* triclinic Tl2SiTe3 (space group No. 2), temperature: 600, bands: hse06, carriers: electrons, doping: 19: strained cells' stresses (r²SCAN+rVV10) longitudinal modulus, as AMSET was given it 24 GPa
* tetragonal AlY3Si5 (space group No. 109), spin-orbit: if heavy: linear response in r²SCAN electron-phonon coupling λ in r2SCAN, with any correction for spin-orbit coupling 0.74
* monoclinic Al4LaNaSi4 (space group No. 12): r²SCAN, with independent particles film's extinction coefficient k at 365 nm 2.89, film's refractive index n at 365 nm 3.26
* KNaLiP7 (space group Pbca): HSE calculated band gap 3.09 eV